- a-InZnO (In:Zn = 1:2), Zn atom (bonded to 4 O; 2.54 Å from the defect) at interstitial H (charge +1; as a hydroxyl; nearest metals Zn at 2.4 Å, Zn at 2.5 Å, In at 2.7 Å, In at 2.7 Å and Zn at 3.0 Å): HSE06 on r2SCAN geometries (remark: such values missed their lab check; a learned potential made the glass) quadrupole coupling C_Q of ⁶⁷Zn -21.3 MHz
- a-GaZnO (Ga:Zn = 1:5), Zn atom (bonded to 3 O and 1 H; to 3 O without the defect; 1.73 Å from the defect) at an O vacancy holding one H (charge -1; as H on metal; the missing O was bonded to 4 Zn; nearest metals Zn at 1.6 Å, Zn at 1.7 Å, Zn at 1.7 Å, Zn at 2.2 Å and Zn at 3.5 Å): HSE06 on r2SCAN geometries (remark: such values missed their lab check; a learned potential made the glass; metals trap two of the electrons, and in HSE06 such forms are almost never as stable as charge +1) quadrupole coupling C_Q of ⁶⁷Zn -18.0 MHz
- a-InZnO (In:Zn = 1:5), Zn atom (bonded to 4 O; 2.61 Å from the defect) at interstitial H (charge -1; as H on metal; nearest metals Zn at 1.6 Å, Zn at 1.6 Å, Zn at 2.6 Å, Zn at 2.7 Å and Zn at 2.9 Å): LAK on r2SCAN geometries (remark: such values missed their lab check; a learned potential made the glass; the structure isn't a minimum in HSE06; usually not the lowest form at this charge; includes a lasting rearrangement of the glass) quadrupole coupling C_Q of ⁶⁷Zn 19.9 MHz
- a-GaZnO (Ga:Zn = 2:1), Zn atom (bonded to 4 O at 1.85 to 2.00 Å), quenched sample no. 4, free of defects: r2SCAN with semicore states (remark: such values missed their lab check; a learned potential made the glass) quadrupole coupling C_Q of ⁶⁷Zn -16.9 MHz
- amorphous In-Ga-Zn-O (In:Ga:Zn = 1:1:4), Zn atom (bonded to 4 O; 2.30 Å from the defect) at an O vacancy holding one H (charge -1; as H on metal; the missing O was bonded to 1 In and 2 Zn; nearest metals Zn at 1.6 Å, Zn at 1.8 Å, In at 1.8 Å, Zn at 2.8 Å and In at 2.9 Å): LAK on r2SCAN geometries (remark: such values missed their lab check; a learned potential made the glass; metals trap two of the electrons, and in HSE06 such forms are almost never as stable as charge +1) quadrupole coupling C_Q of ⁶⁷Zn -31.2 MHz
- amorphous In-Ga-Zn-O (In:Ga:Zn = 10:1:1), Zn atom (bonded to 4 O; 3.95 Å from the defect) at interstitial H (charge -1; as H on metal; nearest metals In at 1.8 Å, In at 2.8 Å, Zn at 2.9 Å, Ga at 3.2 Å and In at 3.2 Å): LAK on r2SCAN geometries (remark: such values missed their lab check; a learned potential made the glass; usually not the lowest form at this charge; includes a lasting rearrangement of the glass) quadrupole coupling C_Q of ⁶⁷Zn 22.0 MHz
- a-GaZnO (Ga:Zn = 1:2), Zn atom (bonded to 4 O; 3.00 Å from the defect) at interstitial H (charge -1; as a hydroxyl; nearest metals Ga at 2.4 Å, Ga at 2.6 Å, Zn at 2.6 Å, Zn at 2.8 Å and Zn at 3.0 Å): HSE06 on r2SCAN geometries (remark: such values missed their lab check; a learned potential made the glass; metals trap two of the electrons, and in HSE06 such forms are almost never as stable as charge +1) quadrupole coupling C_Q of ⁶⁷Zn 25.3 MHz
- a-InZnO (In:Zn = 1:1), Zn atom (bonded to 4 O at 1.89 to 2.08 Å), quenched sample no. 5, free of defects: r2SCAN with semicore states (remark: such values missed their lab check; a learned potential made the glass) quadrupole coupling C_Q of ⁶⁷Zn -28.3 MHz
- a-InZnO (In:Zn = 1:3), Zn atom (bonded to 5 O at 2.01 to 2.31 Å), quenched sample no. 7, free of defects: LAK on r2SCAN geometries (remark: such values missed their lab check; a learned potential made the glass) quadrupole coupling C_Q of ⁶⁷Zn 11.7 MHz
- amorphous In-Ga-Zn-O (In:Ga:Zn = 3:1:1), Zn atom (bonded to 3 O; to 4 O without the defect; 1.99 Å from the defect) at an O vacancy with one H 3.9 Å away (charge -1; as H on metal; the missing O was bonded to 2 In and 1 Zn; the metals nearest to the vacant site are Ga at 1.1 Å, Zn at 1.8 Å, Zn at 2.0 Å, In at 3.3 Å and Zn at 3.4 Å): LAK on r2SCAN geometries (remark: such values missed their lab check; a learned potential made the glass; it may ionize in a larger cell; metals trap two of the electrons, and in HSE06 such forms are almost never as stable as charge +1) quadrupole coupling C_Q of ⁶⁷Zn 36.7 MHz
- amorphous In-Ga-Zn oxide (In:Ga:Zn = 2:1:3), Zn atom (bonded to 4 O; 2.45 Å from the defect) at interstitial H (charge +1; as a hydroxyl; nearest metals In at 2.4 Å, Zn at 2.4 Å, Zn at 2.5 Å, Zn at 2.6 Å and Zn at 2.7 Å): r2SCAN meta-GGA (remark: such values missed their lab check; a learned potential made the glass; the sign means little, as η is near 1) quadrupole coupling C_Q of ⁶⁷Zn 14.8 MHz, field-gradient asymmetry η 0.91
- amorphous In-Ga-Zn-O (In:Ga:Zn = 1:4:1), Zn atom (bonded to 4 O at 1.85 to 2.07 Å), quenched sample no. 7, free of defects: r2SCAN with semicore states (remark: such values missed their lab check; a learned potential made the glass) quadrupole coupling C_Q of ⁶⁷Zn 41.2 MHz
- amorphous In-Zn oxide (In:Zn = 2:1), Zn atom (bonded to 5 O at 1.99 to 2.27 Å), defect-free, quenched sample 4: LAK on r2SCAN geometries (remark: such values missed their lab check; a learned potential made the glass) quadrupole coupling C_Q of ⁶⁷Zn 14.7 MHz
- amorphous In-Ga-Zn-O (In:Ga:Zn = 2:1:2), Zn atom (bonded to 4 O; 3.68 Å from the defect) at an O vacancy holding one H (charge +1; as H on metal; the missing O was bonded to 3 In and 1 Zn; nearest metals In at 1.8 Å, Zn at 2.0 Å, In at 2.2 Å, Ga at 3.5 Å and Zn at 3.7 Å): LAK on r2SCAN geometries (remark: such values missed their lab check; a learned potential made the glass; includes a lasting rearrangement of the glass) quadrupole coupling C_Q of ⁶⁷Zn -15.7 MHz
- amorphous In-Ga-Zn-O (In:Ga:Zn = 5:1:6), Zn atom (bonded to 4 O at 1.89 to 2.14 Å), quenched sample no. 6, free of defects: LAK on r2SCAN geometries (remark: such values missed their lab check; a learned potential made the glass) quadrupole coupling C_Q of ⁶⁷Zn -27.2 MHz
- amorphous In-Ga-Zn-O (In:Ga:Zn = 3:1:2), Zn atom (bonded to 5 O; 3.77 Å from the defect) at interstitial H (charge +1; as a hydroxyl; nearest metals Zn at 2.5 Å, In at 2.5 Å, In at 2.8 Å, In at 2.9 Å and Ga at 2.9 Å): LAK on r2SCAN geometries (remark: such values missed their lab check; a learned potential made the glass) quadrupole coupling C_Q of ⁶⁷Zn 28.0 MHz
- amorphous In-Ga-Zn oxide (In:Ga:Zn = 1:3:6), Zn atom (bonded to 4 O; 3.46 Å from the defect) at an O vacancy with one H 3.6 Å away (charge -1; as H on metal; the missing O was bonded to 4 Zn; the metals nearest to the vacant site are Zn at 1.6 Å, In at 1.6 Å, Zn at 1.9 Å, Zn at 3.3 Å and Zn at 3.5 Å): r2SCAN meta-GGA (remark: such values missed their lab check; a learned potential made the glass; metals trap two of the electrons, and in HSE06 such forms are almost never as stable as charge +1) quadrupole coupling C_Q of ⁶⁷Zn 19.9 MHz, field-gradient asymmetry η 0.40
- amorphous In-Ga-Zn-O (In:Ga:Zn = 1:2:1), Zn atom (bonded to 4 O; 3.16 Å from the defect) at interstitial H (charge -1; as H on metal; nearest metals Ga at 1.6 Å, Zn at 2.1 Å, In at 2.8 Å, Zn at 3.0 Å and Zn at 3.2 Å): r2SCAN meta-GGA (remark: such values missed their lab check; a learned potential made the glass; usually not the lowest form at this charge) quadrupole coupling C_Q of ⁶⁷Zn 30.0 MHz, field-gradient asymmetry η 0.51
- amorphous InGaZnO4 (cooled at 3 K/ps), Zn atom (bonded to 4 O; 3.55 Å from the defect) at an O vacancy (charge 0; the missing O was bonded to 2 In and 1 Ga; nearest metals In at 1.4 Å, In at 2.3 Å, Ga at 2.4 Å, In at 3.1 Å and Zn at 3.2 Å): r2SCAN meta-GGA (remark: such values missed their lab check; a learned potential made the glass) quadrupole coupling C_Q of ⁶⁷Zn 18.0 MHz, field-gradient asymmetry η 0.85
- amorphous In-Ga-Zn-O (In:Ga:Zn = 3:2:1), Zn atom (bonded to 4 O; 2.51 Å from the defect) at an O vacancy with one H 2.8 Å away (charge -1; as H on metal; the missing O was bonded to 4 In; the metals nearest to the vacant site are In at 1.7 Å, In at 2.0 Å, In at 2.2 Å, In at 2.4 Å and Ga at 3.4 Å): r2SCAN meta-GGA (remark: such values missed their lab check; a learned potential made the glass; it may ionize in a larger cell; metals trap two of the electrons, and in HSE06 such forms are almost never as stable as charge +1) quadrupole coupling C_Q of ⁶⁷Zn 31.4 MHz, field-gradient asymmetry η 0.12
- a-GaZnO (Ga:Zn = 1:1), Zn atom (bonded to 4 O; 3.74 Å from the defect) at an O vacancy holding one H (charge +1; as H on metal; the missing O was bonded to 2 Ga and 1 Zn; nearest metals Ga at 1.8 Å, Ga at 2.7 Å, Zn at 3.0 Å, Zn at 3.5 Å and Ga at 3.6 Å): HSE06 on r2SCAN geometries (remark: such values missed their lab check; a learned potential made the glass; the sign means little, as η is near 1) quadrupole coupling C_Q of ⁶⁷Zn -19.4 MHz
- amorphous Ga-Zn oxide (Ga:Zn = 5:1), Zn atom (bonded to 3 O and 1 H; to 4 O without the defect; 1.79 Å from the defect) at an O vacancy with one H 2.2 Å away (charge -1; as H on metal; the missing O was bonded to 2 Ga and 1 Zn; the metals nearest to the vacant site are Ga at 1.6 Å, Ga at 1.7 Å, Zn at 2.4 Å, Ga at 3.0 Å and Ga at 3.1 Å): HSE06 on r2SCAN geometries (remark: such values missed their lab check; a learned potential made the glass; metals trap two of the electrons) quadrupole coupling C_Q of ⁶⁷Zn -25.7 MHz